Simulation summary

In₂Ni₂Sr in C2/m, #12 by PBEsol → enthalpy of formation -0.27 eV atom⁻¹